{"compound": "single water molecule incorporated molecularly or as two hydroxyl groups in amorphous indium gallium zinc oxide (In:Ga:Zn = 1:1:4)", "system": "at a site beside a void where it rests at charge 0 as two hydroxyls, with O bonded to Zn at 1.97 Å, Zn at 1.98 Å, Zn at 2.00 Å, and O bonded to Zn at 1.88 Å, Zn at 2.10 Å, Ga at 2.14 Å, Fermi level at the conduction band minimum, against water vapour", "method": "hybrid DFT (HSE06)", "remark": "a learned potential made the glass; not checked against measurements, and a related check on crystals missed; without dispersion; one site in one model", "formation energy (charge 0) [eV]": -1.33}
{"compound": "Fe4 cluster adsorbed on the bare TiN(111) surface with Ti termination", "system": "most stable configuration found, no reaction with the surface", "method": "DFT-PBEsol", "remark": "the same calculation in r2SCAN+rVV10 missed its lab check; the slab's magnetism may be an artefact; its magnetic state differs between methods", "binding energy per atom against isolated adatoms (positive if bound) [eV]": 0.35, "energy to detach one atom as an isolated adatom [eV]": 0.51, "energy per atom relative to the bulk metal [eV]": 0.62, "binding energy per atom against free atoms (positive if bound) [eV]": 5.04, "energy to split into adsorbed clusters of 2 and 2 atoms [eV]": 0.67}
{"compound": "Sc adsorbed on free-standing single-layer 2H-WS2", "method": "r2SCAN+rVV10", "remark": "not checked against measurements", "binding energy of the free neutral atom to the sheet (positive if bound) [eV]": 1.89}
{"compound": "amorphous form of InGaZnO4", "system": "Zn atom (neighbours O at 1.88, 1.89, 1.97 and 2.13 Å; nearest metal Ga at 2.92 Å; 4.53 Å from the defect) at an O vacancy (charge +1; the missing O was bonded to 1 Ga and 2 Zn; nearest metals Zn at 1.8 Å, Ga at 1.8 Å, Zn at 2.3 Å, Zn at 2.6 Å and Zn at 3.2 Å)", "method": "HSE06 on r2SCAN geometries", "remark": "not checked against measurements; a learned potential made the glass; it may ionize in a larger cell; the isotropic part lacks core polarization; this form is never the stable one in HSE06", "isotropic ⁶⁷Zn hyperfine coupling [MHz]": 14.7, "principal ⁶⁷Zn hyperfine value (smallest in size) [MHz]": 14.0, "principal ⁶⁷Zn hyperfine value (middle in size) [MHz]": 14.2, "principal ⁶⁷Zn hyperfine value (largest in size) [MHz]": 15.8}
{"compound": "quartz (SiO2)", "space_group": "P3221", "system": "C dopant on a Si site (C_{Si}), charge +1, spin 1/2, about C1 symmetry, nucleus: C with 3 O at 1.27 to 1.28 Å, part of the defect, 2.48 Å from the atom with the most spin", "method": "r2SCAN on HSE06 geometries", "remark": "in a test radical the isotropic part was over 25% off the all-electron value", "isotropic ¹³C hyperfine coupling a [MHz]": 0.08, "axial ¹³C hyperfine coupling b (A∥ = a + 2b) [MHz]": 1.04}
{"compound": "amorphous HfAl2O5", "system": "reaction Hf-O + H2O → Hf-OH + H-O of one molecule with one Hf-O bond, at one 3.89 Å bond picked for a low transition state and for a low product, with the attacked Hf bonded to 6 O, and the leaving O to 1 Al and 2 Hf at angles of 64°, 67° and 134° to the bond", "method": "r2SCAN+rVV10", "remark": "a learned potential made the glass; other bonds change too; counted from a lower form of the glass", "zero-point correction to the energy of the molecule beside the bond before it reacts (relative to the free gas and the empty glass) [eV]": 0.08}
{"compound": "[HfF5(H2O)2]⁻ dissolved in water", "system": "spin singlet, pentagonal-bipyramidal coordination", "method": "ωB97M-V/SMD//B3LYP-D4 with 12 explicit outer waters", "total intrinsic atomic orbital charge on the outer waters [e]": -0.05}
{"compound": "amorphous oxide with a metal composition of In:Ga:Zn = 5:1:6", "system": "O atom (neighbours In at 2.11 Å (which has 5 O), In at 2.17 Å (5 O), In at 2.20 Å (5 O); 2.7 Å from the defect) at interstitial H (charge -1; as H on metal; nearest metals Zn at 1.7 Å, In at 2.0 Å, In at 2.8 Å, In at 3.0 Å and Zn at 3.1 Å)", "method": "HSE06 on r2SCAN geometries", "remark": "such values missed their lab check; a learned potential made the glass; usually not the lowest form at this charge", "quadrupole coupling C_Q of ¹⁷O [MHz]": 3.45, "field-gradient asymmetry η": 0.66}
{"compound": "Ge(001)-(2×1):H surface, apart from the reacting sites", "system": "reaction SiH2I2(g) → SiH2I* + I* (dissociative adsorption) at the two atoms of one dimer (bare Ge and bare Ge), 2.56 nm² slab cell", "method": "rev-vdW-DF2//r2SCAN+rVV10", "remark": "not checked against measurements", "adsorption energy before reaction (negative if bound) [eV]": -0.61, "reaction energy (from the separated reactants to the product) [eV]": -1.81}
{"compound": "ion-pair production in the gas phase (e + H2CS → CH2⁺ + S⁻ + e)", "method": "ωB97M-V//ωB97X-D3(BJ)", "remark": "not checked against measurements", "thermochemical threshold energy at 0 K [eV]": 13.81}
{"compound": "the reaction Ir(MeCp)(chd)* → Ir(chd)* + (MeCp)* on Ir(211)", "system": "chd: 1,3-cyclohexadiene", "method": "harmonic transition-state theory on r2SCAN+rVV10//rev-vdW-DF2", "remark": "the same calculation in rev-vdW-DF2 missed its lab check on barriers", "log10 of the forward rate constant in s⁻¹ (200 °C)": 3.7, "log10 of the forward rate constant in s⁻¹ (300 °C)": 5.3, "log10 of the forward rate constant in s⁻¹ (400 °C)": 6.5, "log10 of the backward rate constant in s⁻¹ (300 °C, per site at unit coverages)": -7.5, "log10 of the reaction probability per collision from the gas (300 °C)": 0.0}
{"compound": "zinc-blende GaP", "space_group": "F-43m", "system": "Zr dopant on a Ga site (Zr_{Ga}), charge state +1", "method": "hybrid DFT (HSE06)", "remark": "from a small supercell, whose images affect the defect strongly", "distance from Zr to P (the 4 nearest P) [Å]": 2.51, "stretching force constant between Zr and P (the 4 nearest P) [eV/Å²]": 9.2}
{"compound": "hydroxylated monoclinic HfO2(001), with 7.6 bridging OH per nm²", "system": "reaction O-H* + GaMe3 → O-GaMe2* + CH4 (first ligand exchange), periodic cell with a 1.06 nm² cross section", "method": "rev-vdW-DF2//r2SCAN+rVV10", "remark": "r2SCAN+rVV10 missed its lab check on barriers", "activation barrier (from the adsorbed state) [eV]": 0.53, "transition-state energy (relative to the separated reactants) [eV]": -0.40, "reverse barrier (from the adsorbed products) [eV]": 0.89, "overall barrier (largest rise from any state to a later one, desorption included) [eV]": 0.53}
{"compound": "amorphous oxide with a metal composition of In:Ga:Zn = 4:1:1", "system": "Ga atom (neighbours O at 1.83, 1.84 and 1.91 Å; H at 1.57 Å; nearest metal Ga at 2.98 Å; 1.57 Å from the defect) at an O vacancy holding one H (charge -1; as H on metal; the missing O was bonded to 2 In and 1 Ga; nearest metals In at 1.7 Å, In at 1.8 Å, In at 2.1 Å, In at 3.0 Å and In at 3.6 Å)", "method": "LAK on r2SCAN geometries", "remark": "such values missed their lab check; a learned potential made the glass; it may ionize in a larger cell; metals trap two of the electrons, and in HSE06 such forms are almost never as stable as charge +1", "quadrupole coupling C_Q of ⁷¹Ga [MHz]": 18.9, "field-gradient asymmetry η": 0.78}
{"compound": "H-covered Ge0.875Sn0.125(001)-2×1, strained to the lattice of Ge (−1.9%)", "system": "reaction H* + H* → H2(g) (recombinative desorption) at neighbouring atoms of two dimers in one row (Ge-H and Ge-H), 2.56 nm² cell", "method": "r2SCAN+rVV10", "remark": "one random arrangement of the alloy", "H-H distance at the transition state (a bond that the reaction forms) [Å]": 0.81, "Ge-H distance at the transition state (a bond that the reaction breaks, shorter of two) [Å]": 2.14, "Ge-H distance at the transition state (a bond that the reaction breaks, longer of two) [Å]": 2.21, "lower bound on the transition state's imaginary frequency [cm-1]": 65}
{"compound": "TiSi2", "space_group": "Fddd", "system": "sulfur trapped by the titanium vacancy", "method": "RPBE on rescaled r2SCAN geometries", "remark": "not checked against measurements", "log10 of the vacancies per host atom needed to trap half of the S (100 °C)": -31.8, "log10 of the vacancies per host atom needed to trap half of the S (400 °C)": -18.0, "log10 of the vacancies per host atom needed to trap half of the S (800 °C)": -11.6}
{"compound": "gaseous Ir(Me-amd)3", "system": "Me-amd: N,N'-dimethylacetamidinato", "method": "PBE0-D3(BJ)", "Ir-N distance (centre to ligand) [Å]": 2.060, "intrinsic atomic orbital charge on the central Ir [e]": 0.98, "Bader charge on the central Ir [e]": 1.29}
{"compound": "gas-phase reaction HfI4 + SiF(OSiH3)3 → HfFI3 + SiI(OSiH3)3", "system": "second reactant: a molecular model of a fluoride; surface modeled: silica", "method": "PBE0-D3(BJ)//ωB97X-D3(BJ)", "remark": "not checked against measurements; another of the model's groups binds in the highest saddle, which may lie too low", "activation enthalpy at 298 K (from separated reactants, singlet path) [kJ/mol]": 48.5}
{"compound": "Te-doped polar orthorhombic HfO2 (Pca2₁) with Te on 6.25% of cation sites", "system": "cell relaxed to zero stress, single Hf30Te2O64 SQS, all units switched together through Pbcm, oxygen penetrating the cation planes", "method": "r2SCAN+rVV10", "mean travel of the anions relative to the cations [Å]": 0.710, "effective charge of an anion over its travel [e]": -2.10}
{"compound": "aqueous-phase scission of the titanium–oxygen bond in Ti(OH)3-OTi(OH)3 (a molecular model for TiO2) by H3PO4", "system": "1 M etchant, 3 more waters treated explicitly, bond from the metal to the incoming group forms first", "method": "ωB97M-V/C-PCM//B3LYP-D4", "remark": "this method missed its lab check; in ωB97M-V/SMD it lies below a neighboring minimum, so is no barrier from that side; includes the metal's uptake of water; the metal may hold too few waters; forms with a further bridge, which can be much lower, were left out", "Gibbs energy of the fourth transition state relative to the separated reactants (Ti-O breaks, 25 °C) [kJ/mol]": 10.9}
{"compound": "clean (0001) facet of Ru", "system": "reaction [I]* + Hf(NMe2)4 → NMe2* + [I]Hf(NMe2)3 (Hf(NMe2)4 = tetrakis(dimethylamido)hafnium) at a full inhibitor layer of iodoethane (bound by EtI → C2H4* + I* + ½ H2; 2.5 per nm²), lateral cell area: 1.57 nm²", "method": "optB88-vdW//r2SCAN+rVV10", "remark": "not checked against measurements", "reaction energy (from the separated reactants to the adsorbed products) [eV]": 0.17, "reaction energy (from the separated reactants to the separated products) [eV]": 1.36}
{"compound": "clean (111) facet of Cu", "system": "reaction RuO4 → RuO3* + O* at a full inhibitor layer of benzenethiol (bound by PhSH → C6H5S* + ½ H2; 5.4 per nm²), less one molecule per cell,, 10 Pa gas pressure, 1.48 nm² cell", "method": "transition-state theory on rev-vdW-DF2//r2SCAN+rVV10", "remark": "not checked against measurements; from a constrained structure, not a true saddle; the adsorbed precursor is ionized, so this holds only at about one per cell; the inhibitors move aside, over an unknown barrier; the top may be a constrained point on the way into the layer; with estimated vibrations", "log10 of the rate constant of the reaction from the adsorbed state in s⁻¹ (250 °C)": 1.5}
{"compound": "a shorted capacitor of tetragonal (P4mm) KNbO3 (001) between Ir(001) electrodes", "system": "17 cation planes thick, ending in KO, fcc Ir strained to fit the film, abrupt single-domain model, at the interface that the polarization points toward", "method": "r2SCAN+rVV10", "remark": "not checked against measurements", "distance from the film's outermost cations to the electrode's first plane [Å]": 2.63, "buckling of the electrode's first plane [Å]": 0.25, "Bader charge of the nearer half of the electrode [e/nm²]": 0.57, "mean Bader charge of the film's outermost O [e]": -1.11, "greatest height of the film's O beyond its outermost cations [Å]": 0.27}
{"compound": "LuRhSn", "space_group": "P-62m", "method": "DFT (r2SCAN)", "lattice constant a [Å]": 7.540, "lattice constant c [Å]": 3.661, "observed": "a = 7.529, c = 3.646 Å (Fe2P type, X-ray diffraction)"}
{"compound": "the aqueous oxidation of the Si-Sb bond of SiH2(OH)-SbH2 (a cluster model of antimony-doped silicon) by HO2⁻", "system": "3 further explicit waters, etchant at 1 mol/L, multistep oxidation", "method": "B3LYP-D4/C-PCM", "remark": "this method missed its lab check", "Gibbs energy rise at 25 °C (between the two points that set ωB97M-V's barrier) [kJ/mol]": 43.4}
{"compound": "N2⁺ + W(CO)2 + 2e⁻ fragmentation channel of gas-phase W(CO)2(N2) under electron impact", "method": "r2SCAN-D4//ωB97X-D3(BJ)", "remark": "not checked against measurements", "thermochemical threshold energy at 0 K [eV]": 17.20}
{"compound": "P2O5-SiO2 glass with an atomic ratio Si:P of 8:1 (model composition Si32P4O74)", "system": "one CO2 molecule, transition-state structure in a ring of 7 Si, 1 P and 8 O atoms at the bottleneck of a single cell, with a closest contact of 2.48 Å (C–O), centered 2.04 Å from the nearest atom in the unperturbed amorphous network", "method": "r2SCAN+rVV10", "remark": "the glass is a bond-switching model", "harmonic wavenumber of the guest with the glass held still (highest mode) [cm-1]": 2420, "harmonic wavenumber of the guest with the glass held still (2nd highest mode) [cm-1]": 1350, "harmonic wavenumber of the guest with the glass held still (3rd highest mode) [cm-1]": 640, "harmonic wavenumber of the guest with the glass held still (4th highest mode) [cm-1]": 630, "harmonic wavenumber of the guest with the glass held still (5th highest mode) [cm-1]": 310, "harmonic wavenumber of the guest with the glass held still (6th highest mode) [cm-1]": 220}
{"compound": "amorphous Si3N4 surface with 4.3 NH2 nm⁻² and 4.3 NH nm⁻²", "system": "inhibitor layer of iodoethane (bound by EtI + H* → C2H5* + HI), lateral cell area: 1.16 nm²", "method": "optB88-vdW//r2SCAN+rVV10", "remark": "r2SCAN+rVV10 missed its lab check on layers' densities and losses; one patch of a glass that a learned potential made; the full layer is unfavourable at 200 °C and 100 Pa; the slab has a lower form; this layer may not form", "reaction energy per added molecule (from 4.3 to 5.2 per nm²) [eV]": 0.40, "reaction energy per added molecule (from 5.2 to 6 per nm²) [eV]": 0.70}
{"compound": "[Ga(H2O)6]³⁺ + C4H4NO2⁻ ⇌ [Ga(C4H5NO2)(OH)(H2O)4]²⁺ + H2O in water", "system": "ligand, in any protonation state: succinimidate", "method": "PBE0-D3(BJ)/SMD//B3LYP-D4 with 12 explicit outer waters", "remark": "the same calculation in ωB97M-V/SMD missed its lab check; the method's mean absolute error on like measurements is 2.2 log units; a structure keeps a stray imaginary mode", "log10 of the binding constant at 25 °C": 5.7}
{"compound": "wurtzite ZnO", "system": "O interstitial (O_{i}), charge +1, spin 1/2, about C1 symmetry, nucleus: Zn with 4 O at 1.97 to 1.98 Å, 2.92 Å from the atom with the most spin", "method": "PBEsol on HSE06 geometries", "quadrupole coupling eQVzz/h of ⁶⁷Zn [MHz]": -2.02, "net spin on the atom (in its Voronoi cell) [electrons]": 0.002}
{"compound": "gas-phase reaction CH2CHOH → CH2CO + H2", "method": "transition-state theory on PBE0-D3(BJ) with Lindemann falloff", "remark": "the same calculation in ωB97M-V missed its lab check on main-group rates", "log10 of the rate constant in s⁻¹ (300 °C, in 100 Pa of N2)": -17.6}
{"compound": "amorphous indium zinc oxide with an atomic In:Zn ratio of 1:3", "system": "O atom (neighbours Zn at 1.95 Å (which has 5 O), Zn at 1.96 Å (4 O), Zn at 1.97 Å (5 O), Zn at 1.97 Å (4 O)), no defects, quench #2, broadening = 1 eV, energy calibrated to expt. ZnO peak", "method": "r2SCAN with half a core hole", "remark": "not checked against measurements; a learned potential made the glass", "peak cross-section of the O K-edge absorption (1st of 2 peaks) [Mb]": 1.15, "peak cross-section of the O K-edge absorption (2nd of 2 peaks) [Mb]": 0.56}